Calculated properties

Formula & Space group & Functional & Mixing enthalpy with respect to R3m Tl$_3$NSe$_3$ and R3m Tl$_3$NS$_3$ [meV/atom] \\
\hline
Tl$_3$NSeS$_2$ & Cm & PBE & -4.253 \\